A neutral Mg vacancy (site 3 of 3) in Mg3MoO6 (space group R3) (70-atom cell, from the pure elements) was studied in LDA (remark: doubtful: it includes the strain energy of another functional's geometry), where its formation energy equals 8.5 eV.